Calculated properties

DFT-PBEsol predicts that HfWRuC (space group P-6m2) has a formation energy of -0.29 eV/atom.